Computed values

Formula	Symmetry	Method	Flatness of the Wulff polyhedron
NaLaTi2O6	Pmc21	r²SCAN	1.12
neodymium orthophosphate	P6₂22	r²SCAN	1